First-principles data

Compound; Theory; Hf–N distance in the transition state, breaking bond [Å]; Imaginary frequency of the transition state (magnitude, rigid slab) [1/cm]; Transition-state net Bader charge of the adsorbate [e]; ZPE(TS) − ZPE(reactant state) [eV]
reaction Hf(HN(CH3)2)(N(CH3)2)Cp(NH)* → Hf(N(CH3)2)Cp(NH)* + HN(CH3)2* on Hf/N-terminated HfN(100); rev-vdW-DF2; 3.02; 47; -0.80; 0.00